{"formula": "interstitial C at the Al-terminated θ-CuAl2(001)/Ta-terminated WC-type TaN(0001) coincidence interface", "case": "A = 1.08 nm² per solute, coincidence lattice of 3:15 surface meshes, azimuthal rotation 15°, TaN strained by 0.1% and -3.7%", "xc": "PBEsol", "remark": "the same calculation in r2SCAN missed its lab check; an idealized interface, with no sites tried inside the TaN; the fracture surfaces are metastable; may depend strongly on the coverage; the conductor would break within itself first", "ΔW_sep per solute atom (Rice-Wang), solute on the TaN fracture surface, negative for embrittlement [eV]": -0.83}
{"formula": "Ni substituting for Si at the Σ5 (310)[001] symmetric tilt grain boundary in fluorite CoSi2", "case": "one solute atom per 0.89 nm²", "xc": "r2SCAN", "remark": "not checked against measurements; the host has moments that may be an artifact; the fracture surfaces are metastable", "Rice-Wang change in cleavage work per impurity atom (negative when embrittling), impurity at its minimum-energy site on either cleaved surface [eV]": -0.40, "ΔW_sep per unit area with the solute on its preferred fracture surface, at the most stable site [J/m^2]": -0.07, "free-surface segregation energy ΔE_seg^FS in CoSi2, relative to the solute on a substitutional bulk site, for the most stable site on either fracture surface (negative = segregation favored) [eV]": -1.98}